compound & symmetry & case & theory & remark & Hf-177 isotropic HFCC [MHz] & ¹⁷⁷Hf dipolar HFC A$_{dip}$ (A∥ = A$_{iso}$ + 2A_dip) [MHz] \\
\hline
baddeleyite-type HfO$_{2}$ & - & Ba–vacancy defect pair (BaHf–VO), charge +1, spin 1/2, on the O site with 3 Hf at a mean 2.08 Å, about C1 symmetry, nucleus: Hf with 7 O at 2.02 to 2.32 Å, 4.81 Å from the atom with the most spin & PBEsol on HSE06 geometries & this charge is never the stable one; the isotropic part lacks core polarization & -0.59 & 0.04 \\
ordered Hf$_{0.5}$Zr$_{0.5}$O$_{2}$ & Pc & C–La defect pair (CO–LaZr), polar orthorhombic phase, Hf and Zr in alternate (001) planes, charge 0, spin 1/2, on the O site with 1 Hf and 2 Zr at a mean 2.11 Å, about C1 symmetry, nucleus: Hf with 6 O at 1.99 to 2.28 Å and 1 C at 2.16 Å, 2.16 Å from the atom with the most spin & DD-PBE0 on HSE06 geometries & the isotropic part lacks core polarization & -12.5 & 0.56 \\